DFT results

In₅Rh₂Ba (Immm, #71) | DFT-r2SCAN | N_5d(EF) of Ba in states/(eV·Ba atom) 0.43 | N_4d(EF) of Rh in states/(eV·Rh atom) 0.58 | N_5s(EF) of In in states/(eV·In atom) 0.045 | N_5p(EF) of In in states/(eV·In atom) 0.39
Ba4Hg3In (I4/mmm) | DFT-r2SCAN | reflectance at 450 nm 66 % | reflectance at 550 nm 62 % | reflectance at 633 nm 63 % | reflectance at 650 nm 63 %